Compound  System  Theory  Remark  0 K thermochemical threshold energy [eV]
dissociative electron attachment to gas-phase WCl5(AsH3) yielding WCl4(AsH3)⁻ + Cl  -  ωB97M-V//ωB97X-D3(BJ)  not checked against measurements; far from the other functionals  0.24
the gas-phase dissociative electron attachment e⁻ + Si(NH2)3 → Si(NH2)2 + NH2⁻  -  r2SCAN-D4//ωB97X-D3(BJ)  not checked against measurements  1.97
gas-phase DEA reaction C2F6 + e⁻ → C2F5 + F⁻  parent molecule: hexafluoroethane  B2GP-PLYP-D3(BJ)//ωB97X-D3(BJ)  not checked against measurements  1.88
gas-phase electron–BeF2 collision process yielding the BeF⁺ fragment ion, a neutral F atom and 2 free electrons  -  r2SCAN-D4//ωB97X-D3(BJ)  not checked against measurements  16.13
fragmentation of a free GaI molecule into Ga⁺ + I⁻ by inelastic electron scattering  -  CCSD(T)//ωB97X-D3(BJ)  not checked against measurements  6.41
the gas-phase dissociative electron attachment e⁻ + RhHCl → RhCl + H⁻  -  PBE0-D3(BJ)//ωB97X-D3(BJ)  not checked against measurements  1.87
the gas-phase dissociative ionization e⁻ + GaMe(iBu) → GaMe⁺ + iBu + 2 e⁻  -  r2SCAN-D4//ωB97X-D3(BJ)  not checked against measurements  9.01
dissociative ionization of gaseous SiHF2Br into SiHFBr + F⁺ + 2 e⁻ by electron impact  -  B2GP-PLYP-D3(BJ)//ωB97X-D3(BJ)  not checked against measurements  24.06
the gas-phase dissociative electron attachment e⁻ + HfCp(NH2) → Hf(NH2) + Cp⁻  -  B2GP-PLYP-D3(BJ)//ωB97X-D3(BJ)  not checked against measurements  2.58
gas-phase dissociative ionization e⁻ + BMe(OH)2 → B(OH)2⁺ + CH3 + 2 e⁻  -  PBE0-D3(BJ)//ωB97X-D3(BJ)  not checked against measurements  11.22
the gas-phase dissociative ionization e⁻ + GaBr2 → GaBr + Br⁺ + 2 e⁻  -  B2GP-PLYP-D3(BJ)//ωB97X-D3(BJ)  not checked against measurements  13.23
the gas-phase dissociative electron attachment e⁻ + ZrF(NMe2)2 → Zr(NMe2)2 + F⁻  -  B2GP-PLYP-D3(BJ)//ωB97X-D3(BJ)  not checked against measurements; a ground state's spin is unsure  3.63